[MEAM (force field)] MnFe2Co (P4mm), (110) surface, 3.9 Å film: specific surface energy = 1.93 J/m^2
[PBE+D3] Al2Si2Sr (10-11) surface (P-3m1), 13.1 Å thick (remark: doubtful: it includes the strain energy of another functional's geometry): specific surface energy = 1.10 J/m^2
[MACE-MPA-0 (machine-learned potential)] ruthenium (Ru), (0001) slab, 4.3 Å thick: specific surface energy = 2.47 J/m^2
[PBEsol] face-centered cubic cobalt (111) surface, 14.2 Å thick (remark: doubtful: it includes the strain energy of another functional's geometry): specific surface energy = 2.51 J/m^2; vs measured: Co (Fm-3m): mean surface energy 1.95 J/m² (solid at melting point)
[PET-OMAD-S (machine-learned potential)] low cristobalite (silica), (100) slab, 12.7 Å thick: specific surface energy = 1.96 J/m^2; vs measured: SiO2 (phase not stated): mean surface energy 0.287 J/m² (surface free energy in vacuo)
[WC] hcp titanium (0001) surface, 4.6 Å thick (remark: doubtful: it includes the strain energy of another functional's geometry): specific surface energy = 2.03 J/m^2; vs measured: Ti (P63/mmc): mean surface energy 1.7 J/m²
[LDA] ordered Mg0.6Zn0.4O (100) surface (C2/m), 8.7 Å thick (remark: doubtful: it includes the strain energy of another functional's geometry): specific surface energy = 3.11 J/m^2
[PET-OMat-S (machine-learned potential)] ThSbTe (P4/nmm), (100) surface, 6.6 Å film: specific surface energy = 0.77 J/m^2
[PBEsol] ordered CuGa0.5Al0.5O2 (11-20) surface (P-3m1), 5.9 Å thick (remark: doubtful: it includes the strain energy of another functional's geometry): specific surface energy = 1.46 J/m^2
[SevenNet-l3i5 (machine-learned potential)] MgCdS2 (P4/mmm), (110) surface, 13.3 Å film: specific surface energy = 0.25 J/m^2
[r2SCAN] Cu2LaSn2 (100) surface (P4/nmm), 6.8 Å thick (remark: doubtful: it includes the strain energy of another functional's geometry): specific surface energy = 1.07 J/m^2
[PET-OMat-S (machine-learned potential)] B20 MnSi (P213), (001) surface, 6.8 Å film: specific surface energy = 2.06 J/m^2
[r2SCAN] AsNiSe (001) surface (P213), 5.9 Å thick (remark: doubtful: it includes the strain energy of another functional's geometry): specific surface energy = 0.58 J/m^2
[vdW-DF-cx] TiGeSi (Fdd2), (010) surface, 6.5 Å film (remark: doubtful: it includes the strain energy of another functional's geometry): specific surface energy = 2.10 J/m^2
[PBE] NiAgCu2 (P-3m1), (10-10) surface, 6.9 Å film: specific surface energy = 1.06 J/m^2
[PBE] Ga2LaNi (100) surface (Cmmm), 10.7 Å thick: specific surface energy = 1.16 J/m^2
[PET-OMAD-S (machine-learned potential)] α-lead(II) fluoride (010) surface (Pnma), 7.7 Å thick: specific surface energy = 0.28 J/m^2
[MACE-MPA-0 (machine-learned potential)] Mn3Sn (P63/mmc), (0001) surface, 8.5 Å film: specific surface energy = 1.22 J/m^2
[PBE] rutile-type iridium oxide (100) surface, 11.4 Å thick: specific surface energy = 1.90 J/m^2
[PBEsol] alpha-Ga2O3 (R-3c), (0001) surface, 9.0 Å film: specific surface energy = 1.10 J/m^2
[PBEsol] CoPW (001) surface (Pnma), 13.5 Å thick (remark: doubtful: it includes the strain energy of another functional's geometry): specific surface energy = 2.85 J/m^2
[PET-OMAD-S (machine-learned potential)] AlGa2P2Sb (100) surface (I-4m2), 6.1 Å thick: specific surface energy = 0.76 J/m^2
[PBE] Cr2Tl (100) surface (I4/mmm), 4.5 Å thick (remark: doubtful: it includes the strain energy of another functional's geometry): specific surface energy = 1.19 J/m^2
[r2SCAN] hexagonal tungsten disilicide (0001) surface (P6222), 4.4 Å thick: specific surface energy = 2.19 J/m^2